DFT results

When an O atom (neighbours Zn at 1.87 Å (which has 3 O), Zn at 2.06 Å (4 O), In at 2.23 Å (5 O), In at 2.30 Å (5 O); 3.11 Å from the defect) at an O vacancy (charge +2; the missing O was bonded to 2 In and 2 Zn; nearest metals Zn at 2.3 Å, In at 2.3 Å, In at 2.4 Å, Zn at 2.9 Å and Zn at 3.2 Å) in a-In–Ga–Zn–O with cation ratio In:Ga:Zn = 1:1:2 (broadening of 1 eV, energy axis shifted so the ZnO peak matches experiment) is calculated with r2SCAN with half a core hole (remark: not checked against measurements; a learned potential made the glass; includes a lasting rearrangement of the glass), the peak cross-section of the O K-edge absorption (1st of 4 peaks) is 1.35 Mb, the peak cross-section of the O K-edge absorption (2nd of 4 peaks) is 0.93 Mb, the peak cross-section of the O K-edge absorption (3rd of 4 peaks) is 0.84 Mb and the peak cross-section of the O K-edge absorption (4th of 4 peaks) is 0.47 Mb. When the mean spectrum of 64 random O atoms in a-In-Zn-O (cation ratio In:Zn = 2:1) (undefected, smeared by 1 eV, with the energy correction that puts the ZnO peak at its measured position) is calculated with LAK with a full core hole on r2SCAN geometries (remark: not checked against measurements; a learned potential made the glass), the peak cross-section of the O K-edge absorption (the only peak) is 0.90 Mb. When an O atom (neighbours In at 2.11 Å (which has 6 O), In at 2.20 Å (5 O), In at 2.24 Å (5 O), In at 2.29 Å (6 O)) in a-In-Ga-O (cation ratio In:Ga = 1:2) (pristine structure from quench run 2, 1 eV line broadening, absolute energy scale set by the measured peak of ZnO) is calculated with r2SCAN with a full core hole (remark: not checked against measurements; a learned potential made the glass), the peak cross-section of the O K-edge absorption (1st of 4 peaks) is 1.06 Mb, the peak cross-section of the O K-edge absorption (2nd of 4 peaks) is 0.71 Mb, the peak cross-section of the O K-edge absorption (3rd of 4 peaks) is 0.73 Mb and the peak cross-section of the O K-edge absorption (4th of 4 peaks) is 0.40 Mb. We ran r2SCAN with a full core hole on an O atom (neighbours Ga at 1.90 Å (which has 4 O), Zn at 1.97 Å (4 O), In at 2.24 Å (5 O), In at 2.28 Å (6 O)) in InGaZnO$_{4}$ (amorphous, quench rate = 270 K/ps) (pristine structure from quench run 8, 1 eV line broadening, absolute energy scale set by the measured peak of ZnO) (remark: not checked against measurements; a learned potential made the glass) and found that its peak cross-section of the O K-edge absorption (1st of 2 peaks) is 1.30 Mb and its peak cross-section of the O K-edge absorption (2nd of 2 peaks) is 0.84 Mb. We ran r2SCAN with half a core hole on an O atom (neighbours Zn at 1.92 Å (which has 4 O), Zn at 1.97 Å (4 O), Zn at 1.98 Å (5 O), Zn at 2.25 Å (5 O)) in amorphous Ga-Zn oxide (Ga:Zn = 1:5) (defect-free, quenched sample 7, rearranged to a lower form, 1 eV broadening, energy scale calibrated to ZnO's measured peak) (remark: not checked against measurements; a learned potential made the glass) and found that its peak cross-section of the O K-edge absorption (1st of 3 peaks) is 1.35 Mb, its peak cross-section of the O K-edge absorption (2nd of 3 peaks) is 0.76 Mb and its peak cross-section of the O K-edge absorption (3rd of 3 peaks) is 0.63 Mb. When an O atom (neighbours Ga at 1.86 Å (which has 4 O), Ga at 1.93 Å (5 O), In at 2.28 Å (6 O), In at 2.37 Å (6 O)) in a-In–Ga–Zn–O with cation ratio In:Ga:Zn = 3:2:1 (pristine structure from quench run 8, 1 eV line broadening, absolute energy scale set by the measured peak of ZnO) is calculated with r2SCAN with a full core hole (remark: not checked against measurements; a learned potential made the glass), the peak cross-section of the O K-edge absorption (1st of 2 peaks) is 1.32 Mb and the peak cross-section of the O K-edge absorption (2nd of 2 peaks) is 0.87 Mb. We ran LAK with a full core hole on r2SCAN geometries on an O atom (neighbours Ga at 1.81 Å (which has 4 O), Zn at 1.89 Å (4 O), Zn at 1.98 Å (5 O)) in a-In–Ga–Zn–O with cation ratio In:Ga:Zn = 1:4:1 (pristine structure from quench run 5, 1 eV line broadening, absolute energy scale set by the measured peak of ZnO) (remark: not checked against measurements; a learned potential made the glass) and found that its peak cross-section of the O K-edge absorption (the only peak) is 1.15 Mb. We ran r2SCAN with half a core hole on an O atom (neighbours Ga at 1.85 Å (which has 4 O), In at 2.07 Å (6 O), In at 2.18 Å (6 O), In at 2.39 Å (6 O)) in amorphous In-Ga oxide (In:Ga = 2:1) (defect-free, quenched sample 7, 1 eV broadening, energy scale calibrated to ZnO's measured peak) (remark: not checked against measurements; a learned potential made the glass) and found that its peak cross-section of the O K-edge absorption (1st of 3 peaks) is 0.87 Mb, its peak cross-section of the O K-edge absorption (2nd of 3 peaks) is 1.06 Mb and its peak cross-section of the O K-edge absorption (3rd of 3 peaks) is 0.38 Mb. When an O atom (neighbours Ga at 1.85 Å (which has 4 O), Ga at 1.86 Å (4 O), In at 2.16 Å (6 O)) in a-In–Ga–Zn–O with cation ratio In:Ga:Zn = 1:2:1 (pristine structure from quench run 7, 1 eV line broadening, absolute energy scale set by the measured peak of ZnO) is calculated with LAK with a full core hole on r2SCAN geometries (remark: not checked against measurements; a learned potential made the glass), the peak cross-section of the O K-edge absorption (1st of 2 peaks) is 1.03 Mb and the peak cross-section of the O K-edge absorption (2nd of 2 peaks) is 1.03 Mb. We ran r2SCAN with a full core hole on an O atom (neighbours Ga at 1.81 Å (which has 4 O), Zn at 1.87 Å (3 O), Zn at 1.93 Å (4 O); 3.08 Å from the defect) at an O vacancy (charge +2; the missing O was bonded to 3 Ga; nearest metals Ga at 1.8 Å, Ga at 2.2 Å, Ga at 2.5 Å, Zn at 2.9 Å and Zn at 3.8 Å) in amorphous Ga-Zn oxide (Ga:Zn = 1:1) (1 eV broadening, energy scale calibrated to ZnO's measured peak) (remark: not checked against measurements; a learned potential made the glass; includes a lasting rearrangement of the glass) and found that its peak cross-section of the O K-edge absorption (1st of 3 peaks) is 0.99 Mb, its peak cross-section of the O K-edge absorption (2nd of 3 peaks) is 1.05 Mb and its peak cross-section of the O K-edge absorption (3rd of 3 peaks) is 0.50 Mb. We ran LAK with a full core hole on r2SCAN geometries on an O atom (neighbours Zn at 1.95 Å (which has 4 O), In at 2.02 Å (5 O), In at 2.04 Å (4 O); 2.39 Å from the defect) at an O vacancy (charge +2; the missing O was bonded to 3 In and 1 Zn; nearest metals In at 2.3 Å, Zn at 2.5 Å, In at 2.7 Å, In at 3.2 Å and In at 3.3 Å) in a-In-Zn-O (cation ratio In:Zn = 1:2) (broadening of 1 eV, energy axis shifted so the ZnO peak matches experiment) (remark: not checked against measurements; a learned potential made the glass) and found that its peak cross-section of the O K-edge absorption (1st of 2 peaks) is 0.77 Mb and its peak cross-section of the O K-edge absorption (2nd of 2 peaks) is 0.88 Mb. When the mean spectrum of 8 random O atoms in amorphous In-Ga-Zn oxide (In:Ga:Zn = 2:3:1) (defect-free, quenched sample 4, 1 eV broadening, energy scale calibrated to ZnO's measured peak) is calculated with r2SCAN with a full core hole (remark: not checked against measurements; a learned potential made the glass), the peak cross-section of the O K-edge absorption (1st of 2 peaks) is 0.83 Mb and the peak cross-section of the O K-edge absorption (2nd of 2 peaks) is 0.88 Mb. When an O atom (neighbours Ga at 1.80 Å (which has 4 O), Zn at 2.02 Å (4 O), Zn at 2.02 Å (5 O)) in a-Ga-Zn-O (cation ratio Ga:Zn = 1:2) (pristine structure from quench run 2, 1 eV line broadening, absolute energy scale set by the measured peak of ZnO) is calculated with LAK with a full core hole on r2SCAN geometries (remark: not checked against measurements; a learned potential made the glass), the peak cross-section of the O K-edge absorption (1st of 3 peaks) is 1.36 Mb, the peak cross-section of the O K-edge absorption (2nd of 3 peaks) is 0.93 Mb and the peak cross-section of the O K-edge absorption (3rd of 3 peaks) is 0.43 Mb. We ran r2SCAN with half a core hole on an O atom (neighbours Ga at 1.86 Å (which has 4 O), Ga at 1.88 Å (5 O), Ga at 1.95 Å (5 O)) in amorphous Ga$_{2}$O$_{3}$ (pristine structure from quench run 6, 1 eV line broadening, absolute energy scale set by the measured peak of ZnO) (remark: not checked against measurements; a learned potential made the glass) and found that its peak cross-section of the O K-edge absorption (1st of 2 peaks) is 1.13 Mb and its peak cross-section of the O K-edge absorption (2nd of 2 peaks) is 0.86 Mb. We ran LAK with a full core hole on r2SCAN geometries on an O atom (of a hydroxyl; neighbours In at 2.19 Å (which has 5 O), In at 2.21 Å (6 O); H at 0.972 Å; 0.97 Å from the defect) at interstitial H (charge +1; as a hydroxyl; nearest metals In at 2.4 Å, In at 2.6 Å, Ga at 2.8 Å, In at 2.8 Å and In at 3.0 Å) in amorphous In-Ga oxide (In:Ga = 3:1) (1 eV broadening, energy scale calibrated to ZnO's measured peak) (remark: not checked against measurements; a learned potential made the glass; includes a lasting rearrangement of the glass) and found that its peak cross-section of the O K-edge absorption (1st of 2 peaks) is 1.45 Mb and its peak cross-section of the O K-edge absorption (2nd of 2 peaks) is 0.99 Mb. We ran r2SCAN with half a core hole on an O atom (neighbours Zn at 1.92 Å (which has 4 O), In at 2.03 Å (5 O), In at 2.07 Å (6 O)) in a-In–Ga–Zn–O with cation ratio In:Ga:Zn = 5:1:3 (quenched sample #6, defects: none, rearranged to lower energy, broadening: 1 eV, energy calibration: measured ZnO peak) (remark: not checked against measurements; a learned potential made the glass) and found that its peak cross-section of the O K-edge absorption (1st of 4 peaks) is 1.00 Mb, its peak cross-section of the O K-edge absorption (2nd of 4 peaks) is 0.77 Mb, its peak cross-section of the O K-edge absorption (3rd of 4 peaks) is 0.73 Mb and its peak cross-section of the O K-edge absorption (4th of 4 peaks) is 0.49 Mb.